DFT results

Ca2Au2PSb (P3m1) was studied in PBEsol, where its formation energy equals -0.82 eV per atom. β-molybdenum digermanide (I4/mmm) was studied in rev-vdW-DF2, where its density of states within about 0.4 eV of the Fermi level equals 0.246 states/eV per atom. Within HSE06, Va_Cd^{0} (site 4 of 6) in trigonal Cd6SeTe5 (P3m1) (36-atom supercell) (remark: doubtful: the moment doesn't fit the electron count, so bands are partly filled on this k-mesh) is found to have a calculated widest gap near the Fermi level of 0.817 eV, a calculated gap between filled and empty levels of 0.000 eV, a net spin moment of the cell of 0.507 μB and a largest spin moment on one atom of 0.116 μB. Within LDA, Se substituting for Te in Y10In3Te3 (P-62m) (1 in 6) (remark: doubtful: it includes the strain energy of another functional's geometry) is found to have a substitution energy of -0.34 eV. Within PBEsol, Va_Al^{0} in trigonal ordered Sc0.25In0.5Al0.25N (P3m1) (32-atom supercell) (remark: doubtful: the moment doesn't fit the electron count, so bands are partly filled on this k-mesh) is found to have a net spin moment of the cell of 1.249 μB and a largest spin moment on one atom of 0.392 μB. Within WC, orthorhombic Rh3Ir (Pmmm) is found to have a density of states within about 0.2 eV of the Fermi level of 1.217 states/eV per atom and a mean Fermi velocity of 4.367 10⁵ m/s. Within GAM, C_N (site 5 of 7) in rhombohedral VZrHf5N7 (R3m) (x_C = 4.76%) is found to have a density of states within about 0.4 eV of the Fermi level of 0.400 states/eV per atom, a spin polarisation near the Fermi level of 22.80 % and a largest spin moment on one atom of 1.435 μB. YScIn4N6 (C2/m) was studied in PBEsol, where its longitudinal speed of sound in a polycrystal equals 6.504 km/s, its transverse speed of sound in a polycrystal equals 3.677 km/s and its elastic Debye temperature equals 522.5 K. orthorhombic Zn2AlIr6Nb3Ca3 (F222) was studied in r²SCAN+SOC, where its density of states within about 0.4 eV of the Fermi level equals 0.559 states/eV per atom and its energy of mixing from CaNbIr2Al and CaNbIr2Zn in the I-4m2 structure equals -4.986 meV/atom. Within PBEsol, Zr4Ir4Si3Ge (Pm) is found to have a calculated band gap of 0.00 eV. a (10-10)-oriented trigonal Ag2LaLiP2 surface (P-3m1) (7.4 Å slab) was studied in PBEsol, where its mean distance to the nearest neighbour equals 2.541 Å, its distance between the film's outermost nuclei equals 5.810 Å and its shortest distance between two atoms equals 2.406 Å. Ge substituting for As in K4Cu2AsSb (Amm2) (1 in 4) was studied in r²SCAN, where its net spin moment of the cell equals 1 μB and its largest spin moment on one atom equals 0.169 μB. Within r²SCAN, orthorhombic Ni2V4P3 (Amm2) is found to have a bulk modulus of 226 GPa. Ba3Pd2Ga2 (Immm) was studied in r²SCAN, where its volume equals 30.2 Å³ per atom. Within PBEsol+DMFT, a (101)-oriented tetragonal Ga4Ti2Tb surface (I4/mmm) (12.6 Å slab) is found to have a largest lasting moment of a d shell in the paramagnet of 0.469 μB, a largest instantaneous moment of a d shell of 1.677 μB and a mass enhancement of the quasiparticles of 1.224. Within WC, tetragonal Ga4Cu3Sr2Ge (P-4m2) is found to have a density of states within about 0.4 eV of the Fermi level of 0.390 states/eV per atom. Within PBEsol, a (10-10)-oriented hexagonal Sn3Pd2IrLa3 surface (P-62m) (6.5 Å slab) is found to have a density of states within about 0.2 eV of the Fermi level of 0.771 states/eV per atom. monoclinic BiIn3Te (P2_1/m) was studied in PET-MAD-S 1.6 (machine-learned potential) (remark: doubtful: it relaxed to a cell whose proportions differ from the given one's by over 8%), where its volume equals 33.7 Å³ per atom. As measured, undoped Si (diamond, Fd-3m) has a band gap of 1.11 eV (298 K). Within HISS, Va_Si^{0} (site 5 of 7) in orthorhombic silicon (P222_1) (72-atom supercell) is found to have a calculated widest gap near the Fermi level of 1.215 eV and a calculated gap between filled and empty levels of 1.215 eV. Within HSE06, C_P in tetragonal ordered InP0.25As0.5Sb0.25 (P-4m2) (1/4 substitution) is found to have a calculated widest gap near the Fermi level of 0.228 eV and a calculated gap between filled and empty levels of 0.000 eV. a (10-10)-oriented rhombohedral Sn2In2AuSb surface (R-3m) (9.2 Å slab) was studied in WC, where its calculated band gap equals 0.00 eV. orthorhombic SnZnAsSb (I2_12_12_1) was studied in SevenNet-0 (machine-learned potential), where its shear modulus (Hill average) equals 12.83 GPa, its Young's modulus (Hill average) equals 35.26 GPa, its Poisson's ratio (Hill average) equals 0.374, its longitudinal speed of sound in a polycrystal equals 3.433 km/s, its transverse speed of sound in a polycrystal equals 1.539 km/s and its elastic Debye temperature equals 167.9 K. orthorhombic Ga2GeO5 (Pnnm) was studied in CAM-B3LYP, where its calculated widest gap near the Fermi level equals 7.634 eV and its calculated gap between filled and empty levels equals 7.634 eV. Y3Ir2NiAl3 (P-62m) was studied in HSE06, where its calculated band gap equals 0.00 eV. Within HSE06, the (110) surface of Fe2NiGa (F-43m) (6.0 Å film) is found to have a calculated band gap of 0.00 eV. a (110)-oriented tetragonal Ag2NaCl3 surface (I4/mmm) (11.0 Å slab) was studied in PBEsol, where its surface energy equals 0.17 J/m². In_Al in tetragonal Al4Ni2PtCo (I4/mmm) (1/16 substitution) was studied in HSE06, where its density of states within about 0.4 eV of the Fermi level equals 0.191 states/eV per atom, its spin polarisation near the Fermi level equals 16.19 %, its net spin moment of the cell equals 8.438 μB and its largest spin moment on one atom equals 1.652 μB. Va_Hf^{0} (site 2 of 2) in monoclinic Hf3GeO8 (P2/m) (24-atom supercell) was studied in r²SCAN, where its net spin moment of the cell equals 4 μB and its largest spin moment on one atom equals 0.726 μB. Within HSEsol+SOC, a (100)-oriented orthorhombic Ga2STe2 surface (Imm2) (6.2 Å slab) is found to have an ionization potential of 6.03 eV. a (101)-oriented tetragonal WNb4Ge3 surface (I4/mcm) (11.4 Å slab) was studied in r²SCAN+SOC, where its work function equals 4.10 eV. Within r²SCAN, S_As (next to 3 Al and 1 In) in triclinic Al4In2As3Sb3 (P1) (1/6 substitution) is found to have a lattice constant a of 4.304 Å, a lattice constant b of 7.392 Å, a lattice constant c of 11.37 Å, a mean distance from the doped site to its 4 nearest neighbours of 2.593 Å and a change in volume per atom of 0.316 %. Experiment gives SiC (F-43m) a band gap of 2.2 eV (3C, 298 K). 3C-silicon carbide was studied in PBE0, where its calculated widest gap near the Fermi level equals 2.949 eV and its calculated gap between filled and empty levels equals 2.949 eV.